With r2SCAN+rVV10, we obtain for a Mn$_2$Bi$_3$SbS$_8$(31$\bar{1}$) slab (space group No. 8) a surface energy of 0.5 J/m².
Calculations on the (051) facet of manganese arsenide Mn$_5$As$_3$ (space group No. 44) with r²SCAN yield a surface energy of 0.7 J/m².
Calculations on the (113) facet of lanthanum copper telluride La$_4$Cu$_2$Te$_3$ (space group No. 12) with r²SCAN yield a surface energy of 0.6 J/m².
Calculations on a COS(02$\bar{2}$1) slab (space group No. 160) with r2SCAN+rVV10 yield a surface energy of 0.1 J/m².
Calculations on the (111) surface of LiIrIn2 (space group Fm-3m) with r2SCAN+rVV10 yield a surface energy of 1.1 J/m².
With r²SCAN, we obtain for the (112) facet of lutetium platinum silicide LuPt$_5$Si (space group No. 123) a surface energy of 1.8 J/m².
With r²SCAN, we obtain for a K$_3$NbO$_5$(011) slab (space group No. 62) a surface energy of 0.3 J/m².
With r²SCAN, we obtain for the (11-22) surface of Ca4ThGe3 (space group P-31m) a surface energy of 0.8 J/m².
With r²SCAN, we obtain for a NiAs-type IrSb(11$\bar{2}$0) slab a surface energy of 1.2 J/m².
Calculations on the (11$\bar{2}$0) facet of lanthanum aluminum oxide La$_{15}$Al$_{16}$O$_{48}$ (space group No. 155) with r²SCAN yield a surface energy of 1.5 J/m².
With r²SCAN, we obtain for the (01-12) surface of Ba3Si2Te6 (space group R-3c) (remark: may be polar) a surface energy of 0.4 J/m².
Calculations on the (110) surface of ScTiO3 (space group Pnma) with r²SCAN yield a surface energy of 1.5 J/m².
Calculations on the (110) surface of TiSi15C16 (space group I-43m) with r²SCAN yield a surface energy of 2.9 J/m².
Calculations on the (10-1) surface of moganite (SiO2) (space group C2/c) with r²SCAN yield a surface energy of 1.7 J/m². In the lab, SiO2 (amorphous) shows a mean surface energy of 0.27 J/m² (surface enthalpy).
Calculations on the (01$\bar{1}$2) facet of actinium oxide AcO (space group No. 166) with r2SCAN+rVV10 yield a surface energy of 0.8 J/m².
Calculations on the (010) facet of YAP (AlYO$_3$) with r²SCAN yield a surface energy of 1.7 J/m².
Calculations on the (113) surface of TiGaAlGe (space group P4/nmm) with LDA yield a surface energy of 1.3 J/m².
Calculations on the (011) facet of cesium cadmium sulfide Cs$_2$Cd$_3$S$_4$ (space group No. 72) with r2SCAN+rVV10 yield a surface energy of 0.5 J/m².
With r2SCAN+rVV10, we obtain for the (20-1) surface of NbOI3 (space group C2) a surface energy of 0.1 J/m².
With r²SCAN, we obtain for the (0001) surface of Re4IrN (space group P-6m2) a surface energy of 1.7 J/m².
Calculations on the (11-20) surface of Ba3AuI5 (space group P-6m2) with r2SCAN+rVV10 yield a surface energy of 0.4 J/m².
With r²SCAN, we obtain for the (110) facet of Y-Sc-Cu compound YScCu$_2$ (space group No. 225) a surface energy of 1.2 J/m².
Calculations on the (001) facet of lead bromide PbBr$_2$ (space group No. 29) with r2SCAN+rVV10 yield a surface energy of 0.3 J/m².
Calculations on the (100) surface of PtSbAs (space group Pbca) with r2SCAN+rVV10 yield a surface energy of 1.3 J/m².